Simulation summary

When a substitutional lead impurity at the aluminum site in ordered AlSb0.5As0.5 (P-4m2) (atomically ordered alloy) is calculated with DD-RSH-CAM (remark: a charge may not be stable; this method missed its lab check), the q_min (lowest stable charge state) is -1 e. When the reaction O-SbCl2* + H2O → O-SbCl(OH)* + HCl (co-reactant's ligand exchange; following O-H* + SbCl3 → O-SbCl2* + HCl; the grafted Sb is bonded to one O of the surface) on hydroxylated α-cristobalite SiO2(101) with 4.9 single silanols per nm² (in-plane supercell area 1.63 nm²) is calculated with HSE06-D3(BJ)//r²SCAN+rVV10 (remark: r2SCAN+rVV10 missed its lab check on barriers; a barrierless path may exist; the products lie above the transition state; the saddle covers only part of the step), the ΔE‡ (from the adsorbed state) is 0.79 eV, the ΔETS with reactants at infinite separation as reference is 0.03 eV and the overall energy barrier including desorption (largest rise from any state to a later one) is 1.27 eV. We ran DD-r²SCAN on a substitutional nitrogen impurity at the oxygen site in ordered Hf0.5Zr0.5O2 (Pc) (O site, CN = 2 Hf + 2 Zr, ⟨d⟩ = 2.19 Å, M = 0 μB (q = +7) and 1 μB (q = +6), metastable geometry for q = +6) (remark: it has rearranged away from the named sites; one charge is never the lowest (negative U); an unsure charge correction; a lower structure may be missing) and found that its (+7/+6) charge transition level above the VBM is 4.11 eV and its (+7/+6) charge transition level below the CBM is 2.22 eV. We ran DFT-HSE06 on a platinum interstitial defect in tetragonal TiBaO3 (remark: the perfect host is probably unstable at 0 K; a lower state may be missing; a further charge may be stable; a charge may not be stable; this method missed its lab check) and found that its highest stable charge state is 4 e. We ran RPBE on r²SCAN geometries on a substitutional yttrium impurity at the molybdenum site in MoC (P-6m2) (chemical-potential range limited by precipitation of the pure elements or by vacancies forming spontaneously, without other compounds as competing phases) (remark: not checked against measurements) and found that its dissolution energy of Y from bulk Y (Mo-rich) is 3.38 eV and its dissolution energy of Y from bulk Y (C-rich) is 3.01 eV. We ran r²SCAN ΔSCF on r²SCAN+rVV10 geometries on a surface Mo atom (bonded to O and 10 Mo, and to Cl of the adsorbate; 1.1 Å below the adsorbate-free surface's top heavy atom; one of 2 alike) beside the adsorbed product of the step MoO2Cl2 → MoO2Cl* + Cl* on p(2×1)-O/Mo(110) (0.5 ML, threefold hollow) (coverage = 0.89/nm2) (remark: its lab check passed, but had no case like this; the product may have lower forms) and found that its Mo 3d5/2 core-level binding energy (CLBE, Fermi-level reference, aligned to one measured peak) is 228.09 eV, its Mo 3d5/2 chemical shift referenced to the substrate's own Mo 3d5/2 line is 0.19 eV, its initial-state contribution to the Mo 3d5/2 core-level shift relative to the substrate peak is 0.34 eV and its screening component of the substrate-referenced molybdenum 3d5/2 binding-energy shift is -0.15 eV. When C on Si's site with added F near the interface of nitrided SiO2 on the polar faces of 4H-SiC (Si-face 4H-SiC(0001)/nitrided SiO2 interface 1, 5.8 Å on the 4H-SiC side) is calculated with TASK (remark: one site in one model; shallow levels aren't counted), the q(EF = E_VBM), 4H-SiC is 1 e and the stable charge q for a Fermi energy at the 4H-SiC conduction-band edge is -1 e. We ran PBE0-D3(BJ)//ωB97X-D3(BJ) (ωB97X-V for some structures) on the gas-phase oxygen transfer Ru(cymene) + N2O → RuO(cymene) + N2 (cymene: p-cymene) (remark: the same calculation in ωB97M-V missed its lab check on transition metals' reaction enthalpies) and found that its ΔH of reaction at 298 K is -307.1 kJ/mol.